Compound; Space group; Theory; Compression modulus [GPa]
NaPtGa2; P-3m1, trigonal; r2SCAN+rVV10; 55